First-principles data

PbLaSbO6 (space group P312)
functional: PBEsol
softest optical mode frequency at q = 0 (negative if unstable): 88.29 cm-1